rock-salt CuO by vdW-DF-C09 => near-Fermi-level density of states (DOS, window half-width ≈ 0.4 eV) 0.711 states/eV per atom, highest Γ-point phonon frequency of the simulation cell 443.9 1/cm
TiV$_{5}$Al$_{2}$C$_{4}$ (P3m1, No. 156) by mBEEF => near-Fermi-level density of states (DOS, window half-width ≈ 0.4 eV) 0.432 states/eV per atom